Computed values

LDA gives Sb₄As₂TeS₃ in Cm (remark: doubtful: it includes the strain energy of another functional's geometry) an enthalpy of mixing ΔH_mix from the C2/m end members Sb₂AsS₂ and Sb₂AsTe₂ of 6.808 meV atom⁻¹.